Simulation summary

Calculations on Ag1 Cu2 Rh1 (space group P3m1, trigonal) with GGA-PBEsol yield a volume of 13.4 Å³ per atom.